Calculated properties

hcp copper (+3% equibiaxial strain in (0001)) was studied in ADP (force field), where its lowest optical phonon at the zone centre (negative if imaginary) equals 122.1 cm⁻¹.

Within PET-MAD-S 1.6+D3(BJ) (machine-learned potential), C6H4S4 in P21/c (P = 4.5 GPa) is found to have a lowest optical phonon at the zone centre (negative if imaginary) of -37.93 cm⁻¹.

Within MACE-MPA-0 (machine-learned potential), Ag2CuSbTe4 in I-42m is found to have a lowest optical phonon at the zone centre (negative if imaginary) of 36.02 cm⁻¹.

Ta3Hg in Pm-3n was studied in DFT (r2SCAN), where its lowest optical phonon at the zone centre (negative if imaginary) equals 59.80 cm⁻¹.

Within rVV10, C4H11NO2Te in Pmn21 (P = 1.5 GPa) is found to have a lowest optical phonon at the zone centre (negative if imaginary) of 50.12 cm⁻¹.

Within PET-MAD-S 1.6 (machine-learned potential), Zr12In2BiPb in Fm-3 is found to have a lowest optical phonon at the zone centre (negative if imaginary) of 84.05 cm⁻¹.

Within MACE-MPA-0 (machine-learned potential), HfNiSiAs in P4/nmm is found to have a lowest optical phonon at the zone centre (negative if imaginary) of 80.86 cm⁻¹.

Within AM05, Rb3RhH6 in Fm-3m is found to have a lowest optical phonon at the zone centre (negative if imaginary) of 81.80 cm⁻¹.

Within PET-OMat-S (machine-learned potential), RuAg6Pd2 in Immm is found to have a lowest optical phonon at the zone centre (negative if imaginary) of 95.39 cm⁻¹.

MnAg3 in Pm-3m was studied in DFT-PBEsol (remark: not the ground state), where its lowest optical phonon at the zone centre (negative if imaginary) equals 107.2 cm⁻¹.

Within hybrid DFT (HSE06), Ti3Co2Al3 in P-62m is found to have a lowest optical phonon at the zone centre (negative if imaginary) of 168.6 cm⁻¹.

Y2AuCd in Fm-3m was studied in DFT-PBEsol, where its lowest optical phonon at the zone centre (negative if imaginary) equals 47.29 cm⁻¹.